Computed values

crystal	system	theory	remark	result
the gas-phase dissociative ionization e⁻ + C6F12O → (CF3)2CFCO⁺ + C2F5 + 2 e⁻	parent molecule: perfluoro(2-methyl-3-pentanone)	B2GP-PLYP-D3(BJ)//ωB97X-D3(BJ)	this method's mean absolute error is over its lab check's limit	thermochemical threshold at 0 K 11.62 eV
elementary step CH2CHCHCH* + * → CHCHCHCH* + H* on θ-CuAl2(001) with Al termination	-	harmonic transition-state theory on r2SCAN+rVV10//rev-vdW-DF2	the same calculation in rev-vdW-DF2 missed its lab check on barriers	200 °C forward rate constant, log10(k/s⁻¹) 0.1; 300 °C forward rate constant, log10(k/s⁻¹) 2.4; 400 °C forward rate constant, log10(k/s⁻¹) 4.1; 300 °C reverse rate constant per site at unit coverages, log10(k/s⁻¹) 7.9